slab model of the orthorhombic Pca21 HfO2 (001) surface (free-standing, 6 cation layers), polar axis c, with 1 × (O²⁻ added on the positive face and O²⁻ taken off on the negative face) per 26 Å² cell, faces named by its polarization as cut; LDA on r²SCAN+rVV10 geometries (remark: not checked against measurements; the film left that phase as it relaxed, and what it became depends on the search; rough, as the bare film leaves this phase); total-energy difference from the pristine slab per charge pair introduced at the surfaces (negative = stabilizing) 0.002 eV
gaseous ZrCl2; r²SCAN-D4//PBE0-D3(BJ) (remark: a ground state's spin is unsure); EBS(MS = 0) − E(S = 1) 16.2 kJ/mol
bare Mo(110), C atom (in C4H12NSi; bonded to 3 H and Si; C-Si 1.90 Å) of reacted SiMe3(NMe2) (split into C4H12NSi (on Mo) and CH3 (on Mo)), coverage 0.89 per nm²; r²SCAN ΔSCF on r²SCAN+rVV10 geometries (remark: its lab check passed, but had no case like this; other products may be lower); binding energy Eb of the carbon 1s level with respect to the Fermi energy after calibration to one experimental line 284.21 eV
a free-standing (100) film of 6 cation layers cut from θ (C2/m) Al2O3, indexed on a 11.8 × 2.9 × 5.6 Å cell, bare; r²SCAN+rVV10 (remark: not checked against measurements); mean surface M–(μ_3-O) bond distance 1.87 Å; mean QTAIM charge of surface O with 3 nearest-neighbour cations -1.66 e